| compound | space group | case | functional | remark | result |
|---|---|---|---|---|---|
| post-reaction complex for the gas-phase ligand metathesis TiI4 + Ga(CH3)3 → Ti(CH3)I3 + Ga(CH3)2I | - | singlet | ωB97M-V//ωB97X-D3(BJ) | not checked against measurements | enthalpy change from the free reactants at 298 K -52.7 kJ/mol |
| rhombohedral LaAlO3 | No. 167 | point defect Co_Al, net spin 3 μB at charge -1 and 2 μB at charge -2 | r2SCAN meta-GGA | such values missed their lab check | reorganisation energy λ for q = -1, starting at the q = -2 equilibrium geometry 0.81 eV; Huang–Rhys factor for lattice relaxation after the charge-state change -2 → -1, evaluated in charge state -1 19; effective vibrational energy ħΩ of the charge -1 state along the -1/-2 configuration coordinate 32 meV; reorganisation energy λ for q = -2, starting at the q = -1 equilibrium geometry 0.75 eV; Huang–Rhys factor for lattice relaxation after the charge-state change -1 → -2, evaluated in charge state -2 18; effective vibrational energy ħΩ of the charge -2 state along the -1/-2 configuration coordinate 31 meV |
| Ge-doped cubic SrTiO3 (Pm-3m) with 6.25% of the Ti sites substituted (1.0×10²¹ cm⁻³) | - | periodic array of neutral dopants, at the undoped r2SCAN lattice, no spin-orbit coupling | r2SCAN meta-GGA | not checked against measurements | M_rms·V_cell for dopant scattering of electrons (q = 0.80 Å⁻¹, states 0.09 eV from Ec) 75 eV Å³ |
| a-In–Ga–Zn–O with cation ratio In:Ga:Zn = 1:3:6 | - | Ga atom (bonded to 5 O; 3.53 Å from the defect) at an O vacancy holding one H (charge -1; as H on metal; the missing O was bonded to 1 In, 1 Ga and 2 Zn; nearest metals Zn at 1.5 Å, Ga at 1.7 Å, Zn at 2.0 Å, In at 2.6 Å and Ga at 3.5 Å) | LAK on r2SCAN geometries | such values missed their lab check; a learned potential made the glass; metals trap two of the electrons, and in HSE06 such forms are almost never as stable as charge +1 | NQCC C_Q for Ga-71 25.5 MHz |
| Si3Ge (P-4m2) with Pb on 1.04% of the Si sites (3.8×10²⁰ cm⁻³) | - | ordered alloy, periodic array of neutral dopants, site beside 2 Si and 2 Ge, at the undoped r2SCAN lattice, a competing form, moved to the site beside 4 Si, site symmetry -42m | r2SCAN meta-GGA | not checked against measurements | energy relative to the favoured configuration with site symmetry mm2 0.12 eV; mean Pb nearest-neighbour bond length 2.572 Å; distance of Pb from the ideal lattice position 0.00 Å |
| amorphous ZrO2 | - | reaction Zr-O + HBr → Zr-Br + H-O of one molecule with one Zr-O bond, at one 2.38 Å bond picked as typical, with the attacked Zr bonded to 6 O, and the leaving O to 4 Zr at angles of 86°, 92° and 92° to the bond | r2SCAN+rVV10 | a learned potential made the glass; other bonds change too; the molecule falls apart with no barrier | zero-point vibrational energy correction to the reaction energy (isolated molecule and bare glass as reactants) 0.19 eV |
| zinc-blende InP | F-43m | P on In's site next to P on In's site, charge +1, spin 1/2, about C1 symmetry, nucleus: P with 3 In at 2.55 to 2.56 Å and 1 P at 2.63 Å, with the most spin | r2SCAN on HSE06 geometries | this charge is never the stable one; the isotropic part lacks core polarization | isotropic component of the phosphorus-31 hyperfine tensor 919 MHz; anisotropic part of the ³¹P hyperfine tensor, (A∥ − a_iso)/2 86.1 MHz |
| amorphous In-Zn-O with In:Zn = 5:1 | - | O atom (bonded to 3 In and 1 Zn; 3.15 Å from the defect) at an O vacancy with one H 2.1 Å away (charge -1; as H on metal; the missing O was bonded to 3 In; the metals nearest to the vacant site are In at 1.7 Å, In at 1.8 Å, In at 2.2 Å, In at 3.6 Å and In at 3.9 Å) | r2SCAN meta-GGA | such values missed their lab check; a learned potential made the glass; the structure isn't a minimum in HSE06; metals trap two of the electrons, and in HSE06 such forms are almost never as stable as charge +1 | ¹⁷O quadrupolar coupling constant C_Q -0.69 MHz; EFG tensor asymmetry 0.59 |